formula; space group; case; functional; remark; result
HfN; Fm-3m; substitutional Mg on the Hf site; optB86b-vdW on r2SCAN geometries; not checked against measurements; Mg impurity formation energy, referenced to bulk Mg and bulk Hf 0.84 eV
bare Al(111); -; reaction NH3 → NH2* + H* (dissociative adsorption), 1.10 nm² cell; r2SCAN+rVV10; not checked against measurements; "pre-reaction adsorption energy, negative when bound -0.77 eV; energy of reaction, from isolated reactants to product -0.03 eV; energy of reaction from isolated reactants to product, at the best site identified -0.47 eV"
bare (0001) β-Si3N4; -; "C atom (in C4H10AlO; bonded to 3 H and Al) of the adsorbed product of the step AlMe2(OiPr) → AlMe(OiPr)* + Me*, adsorbed at an areal density of 0.67/nm²"; r2SCAN on r2SCAN+rVV10 geometries; "the surface is metastable, as it has a lower form; the product may have lower forms"; "ground-state Bader charge of C -0.73 e; C Bader charge (core-hole state, incl. hole charge) -1.38 e; number of electrons gained by the adsorbate on core-hole formation from Bader analysis, which overestimates the charge transfer 0.14"
a bilayer of GaSe-type Ga2SSe (S-Ga-Ga-Se from the bottom) on GaSe-type Ga2SSe (Se-Ga-Ga-S from the bottom) in AbbA BaaB stacking; -; sites lettered from the bottom, anions in capitals; optB86b-vdW; not checked against measurements; "rigid-layer shear mode frequency 14.3 cm⁻¹; rigid-layer LBM frequency 28.3 cm⁻¹"
intact N2 molecule in the interstitial space of amorphous In–Ga–Zn oxide (In/Ga/Zn = 1/1/2); -; -; HSE06 (relaxed in HSE06); "a learned potential made the glass; not checked against measurements; a lower hop is often missed; one hop doesn't show how mobile it is"; σ(min. single-hop E_a) over void-adjacent sites (N2 migration, q = 0) 0.63 eV
the reaction SiH2OC(CH3)(CHC(CH3)(O))* → SiHOC(CH3)(CHC(CH3)(O))* + H* on Ir(100); -; -; r2SCAN+rVV10//rev-vdW-DF2; "the same calculation in rev-vdW-DF2 missed its lab check; the saddle is mainly another motion than the bond's breaking"; activation energy from the adsorbed reactant 0.21 eV
amorphous Ga2O3; -; reaction Ga-O + HF → Ga-F + H-O of one molecule with one Ga-O bond, at one 1.84 Å bond picked as typical, with the attacked Ga bonded to 5 O, and the leaving O to 3 Ga at angles of 99° and 129° to the bond; r2SCAN+rVV10; "a learned potential made the glass; the attacked bond doesn't fully break"; "calculated zone-center band gap of the transition-state supercell 2.34 eV; calculated product-state energy gap of the cell at the Gamma point 2.44 eV"
boron ingress at the (10-11) face of ruthenium; -; 1.5 B nm⁻², initial state: lowest-energy site ≤ 2.15 Å deep, final state: lowest-energy site 2.15–4.3 Å deep; r2SCAN+rVV10 on rescaled rev-vdW-DF2 geometries; "not checked against measurements; a host atom moved far off its site"; overall ΔE‡ (no ZPE correction) 2.38 eV
α-Al2O3; R-3c; Cl on O's site next to Ga on Al's site, charge +2, spin 1/2, about C1 symmetry, nucleus: Ga with 4 O at 1.80 to 2.11 Å and 1 Cl at 2.33 Å, part of the defect, 2.63 Å from the atom with the most spin; r2SCAN on HSE06 geometries; "the isotropic part lacks core polarization; in a test radical the isotropic part was over 25% off the all-electron value"; "isotropic hf interaction constant a of ⁶⁹Ga -18.8 MHz; anisotropic part (A∥ − a_iso)/2 of the ⁶⁹Ga hyperfine interaction 0.49 MHz"
gaseous RuBr(CO)3; -; name: bromotricarbonylruthenium; G0W0@ωB97X-D3(BJ)//ωB97X-D3(BJ); not checked against measurements; "BE of occupied level 1 (levels counted from the highest, degeneracies grouped) 9.0 eV; BE of occupied level 2 (levels counted from the highest, degeneracies grouped) 9.1 eV; BE of occupied level 3 (levels counted from the highest, degeneracies grouped) 9.9 eV; BE of occupied level 4 (levels counted from the highest, degeneracies grouped) 9.9 eV; BE of occupied level 5 (levels counted from the highest, degeneracies grouped) 10.3 eV; BE of occupied level 6 (levels counted from the highest, degeneracies grouped) 10.5 eV"
MoO2Br2(a) → MoOBr2(a) + O(a) on Si-terminated Mo3Si(110) predosed to a coverage of 7.4 Cl atoms/nm²; -; A = 1.35 nm²; harmonic transition-state theory on rev-vdW-DF2; "this method missed its lab check on clean surfaces' barriers; the layer rearranges into a higher form than its reference, and a lower one may exist; the saddle has no imaginary mode on a rigid slab; may be too fast, as any rise to the separated fragments isn't counted"; "log10(k_1/s⁻¹), forward step, T = 200 °C 5.2; log10(k_1/s⁻¹), forward step, T = 300 °C 6.3; log10(k_1/s⁻¹), forward step, T = 400 °C 7.1"
α-Sb2Te3; -; Fe interstitial defect, μ_i = μ_i(pure element) for every species; rev-vdW-DF2 with HSE06 band edges; "an unsure finite-size correction; a lower state may be missing; not checked against measurements"; "formation energy with the Fermi level at midgap 1.35 eV; stable charge state q at midgap E_F 0.00 e"
amorphous oxide of In and Zn in the atomic ratio 1:5; -; "Zn atom (bonded to 5 O; to 4 O without the defect; 3.73 Å from the defect) at interstitial H (charge +1; as a hydroxyl; nearest metals Zn at 2.3 Å, Zn at 2.4 Å, Zn at 2.5 Å, Zn at 2.5 Å and Zn at 2.8 Å)"; DFT (r2SCAN); "not checked against measurements; a learned potential made the glass; without the cell's charged background, about 0.2 eV higher per unit of positive charge; with the core hole its sign may differ"; "Zn 1s binding energy shift in the initial-state approximation, relative to the Zn mean in the pristine film -0.04 eV; Zn 1s binding energy shift without final-state effects, relative to the same atom in the absence of the defect 0.03 eV"
O vacancy with added NH near the a-ZrO2/a-Al2O3 interface; -; 0.1 Å deep in a-Al2O3, measured from interface 1; HISS; "one site in one model; a metastable level in HSE06; the same calculation in HSE06 missed its lab check"; "+2/+1 trap level above the valence band edge of amorphous ZrO2 2.68 eV; +1/0 trap level above the valence band edge of amorphous ZrO2 1.56 eV"
second transition state in the aqueous oxidation of the Si-H bond of Si(SiH3)2(OH)-H (a cluster model of silicon) by H2O2 with HF; -; "3 further explicit waters, etchant at 1 mol/L, its parts already together, multistep oxidation; at this point: H-O forms, Si-H breaks, O-O breaks and 3 H transfers"; B3LYP-D4/C-PCM; -; "Si–H(leaving group) distance 1.601 Å; imaginary frequency magnitude 685 cm⁻¹"
amorphous 1:4:1 indium-gallium-zinc oxide; -; "O atom (bonded to 1 In, 2 Ga and 1 Zn; 3.28 Å from the defect) at interstitial H (charge +1; as a hydroxyl; nearest metals Ga at 2.4 Å, Zn at 2.5 Å, Ga at 3.1 Å, Ga at 3.2 Å and Ga at 3.3 Å)"; LAK on r2SCAN geometries; "such values missed their lab check; a learned potential made the glass; includes a lasting rearrangement of the glass; the sign means little, as η is near 1"; C_Q(¹⁷O) -1.44 MHz